formula & space group & case & functional & remark & result \\
\hline
NiF2 (110) surface & - & reaction Ni* + 2 F* → Ni vacancy + NiF2(g) at a top Ni atom (originally bonded to 5 F), 1.20 nm² cell & rev-vdW-DF2//r2SCAN+rVV10 & not checked against measurements; its electronic state is in doubt & desorption energy of the etch product 4.07 eV \\
one Hf atom on free-standing monolayer 1T-ZrS2 with one S vacancy in the upper face & - & - & r2SCAN+rVV10 & not checked against measurements; may not be converged; a trap on the path costs more to leave; assumes that the spin changes freely & barrier to pass through the sheet from where it lands (from above) 1.30 eV; barrier to pass through the sheet from where it lands (from below) 1.99 eV \\
gaseous RuH2(CO)4 & - & name: tetracarbonyldihydridoruthenium & ωB97M-V//ωB97X-D3(BJ) & not checked against measurements & vertical ionization energy 9.68 eV; adiabatic ionization energy (the cation is rearranged) 8.00 eV; adiabatic electron affinity 0.19 eV; anion vertical detachment energy 1.32 eV \\
a-TiO2 with an OH site density of 4.1 sites/nm² & - & reaction Ru(cymene)(chd) → Ru(cymene)* + chd (Ru(cymene)(chd) = (1,3-cyclohexadiene)(p-cymene)ruthenium), 1.46 nm² cell & r2SCAN+rVV10 & not checked against measurements; one patch of a glass that a learned potential made & reaction energy (from the separated reactants to the adsorbed products) -0.02 eV; reaction energy (from the separated reactants to the separated products) 0.84 eV; desorption energy of the gaseous product 0.86 eV \\
Si(100)-(2×1), with one Cl on each dimer atom & - & etch step (*Si)2(*SiCl)SiCl → the surface without it + SiCl2(g) (SiCl2 leaving, with its neighbour's Cl; biaxially strained by -2%), 1.14 nm² cell & rev-vdW-DF2//r2SCAN+rVV10 & not checked against measurements; for the first to leave a perfect terrace; the product is barely a minimum & reaction energy (to the adsorbed products, before desorption) 3.97 eV \\
CH3CHCHC* dissociation to CH2CHCHC* + H* at the (111) surface of rhodium & - & - & optB88-vdW//rev-vdW-DF2 & not checked against measurements & reaction energy (each species adsorbed separately) -0.25 eV \\
180-degree domain wall on (10-10) in R3c-phase LiTaO3 & - & the X wall, at -2% biaxial strain across the polar axis & r2SCAN+rVV10 & not checked against measurements & calculated band gap (of a single domain, on the supercell's k-mesh) 4.43 eV; calculated band gap (with the walls, on the supercell's k-mesh) 4.00 eV; valence band edge relative to a single domain's 0.06 eV; conduction band edge relative to a single domain's -0.37 eV \\
amorphous InGaZnO4 with 6.9 OH per nm² & - & reaction O-H* + O-Hf(NEtMe)3* → (O)2Hf(NEtMe)2* + HNEtMe (later ligand exchange; following O-H* + Hf(NEtMe)4 → O-Hf(NEtMe)3* + HNEtMe; the grafted Hf is bonded to two O of the surface), 1.16 nm² cell & r2SCAN+rVV10 & not checked against measurements; may be largely strain; one patch of a glass that a learned potential made & reaction energy (to the adsorbed products, before desorption) -0.10 eV \\
(0001) surface of rhenium carrying 8.6 O per nm² on the terrace & - & etch step *ReO + *O → ReO2(g) (the Re is an adatom, and takes O from the terrace), 1.05 nm² cell & rev-vdW-DF2//r2SCAN+rVV10 & not checked against measurements; a structure isn't fully relaxed; the open-shell product is less sure & desorption energy of the gaseous product 4.67 eV \\
gaseous SeHEt⁺ & - & doublet, cation of: ethylhydridoselenium & ωB97X-D3(BJ) & - & Hirshfeld charge on the Se atom 0.59 e; Hirshfeld charge on the lone H on the central Se 0.12 e; Hirshfeld charge on the ethyl ligand 0.29 e; Hirshfeld spin population on the Se atom 0.89; Hirshfeld spin population on the lone H on the central Se 0.02; Hirshfeld spin population on the ethyl ligand 0.09 \\
C & Fd-3m & interstitial C next to interstitial C, charge +1, C2h symmetry, atom: one of the defect's two C, with 3 C as neighbours & DFT-r2SCAN & the defect has a further local mode, which wasn't calculated & on-site force constant (stiffest axis, with all other atoms held) 115.2 eV/Å²; on-site force constant (middle axis, with all other atoms held) 81.1 eV/Å²; on-site force constant (softest axis, with all other atoms held) 18.8 eV/Å² \\
non-crystalline HfSiO4 & - & reaction Hf-O + HCl → Hf-Cl + H-O of one molecule with one Hf-O bond, at one 2.16 Å bond picked as typical, with the attacked Hf bonded to 7 O, and the leaving O to 1 Si and 2 Hf at angles of 91° and 137° to the bond & transition-state theory on r2SCAN+rVV10 & not checked against measurements; a learned potential made the glass; may be several orders of magnitude too high; the search is unsure in glasses with a metal; rough, as the saddle's unstable mode wasn't resolved; the attacked bond doesn't fully break; no tunnelling or back reaction & log10 of the rate constant in s⁻¹ (once the molecule is beside the bond, 25 °C) 5.7; log10 of the rate per bond in s⁻¹ (in equilibrium with the gas at 1 bar, 25 °C) -2.3 \\